Calculated properties

## Ba1 F4 Sr1 in P4/mmm
DFT (r2SCAN) results
m*_DOS (electrons): 0.59 m_e
CB effective density of states at 300 K: 1.2e+19 cm^-3
gap to the next-higher conduction band: 0.97 eV
effective mass (holes): 3.5 m_e
hole density-of-states effective mass: 11 m_e
300 K effective density of valence-band states N_V: 8.8e+20 cm^-3

## Ir6 Nb1 Zr1 in P4/mmm
DFT (r2SCAN) results
electronic density of states N(E_F) with SO coupling: 0.48 per eV per atom
spin-orbit-corrected cohesive energy E_coh: 7.03 eV per atom